Computed values

Formula; Symmetry; Theory; Volume [Å^3/atom]
Nb3CAs; Cmcm; PBEsol; 14.5